Computed values

* Zr₂CN (R3̄m): r2SCAN+rVV10 calculated density 6.91 g/cm³, E_hull (compound itself excluded from the hull) -3 meV/atom, cohesion energy 7.68 eV/atom, N(EF) 0.24 per eV per atom